Simulation summary

TbIrSi3 (space group I4mm, tetragonal), Ni-on-Ir substitution, substitution level 1/5
functional: GGA-PBEsol
average DOS within approximately ±0.4 eV of the Fermi level: 1.469 states/eV per atom
spin polarization near the Fermi level: -79.91 %
total magnetization of the cell: 28.92 μ_B
largest atomic spin magnetic moment: 5.813 μ_B

LaGe3 (space group R-3m)
functional: SG4
average DOS within approximately ±0.4 eV of the Fermi level: 0.482 states/eV per atom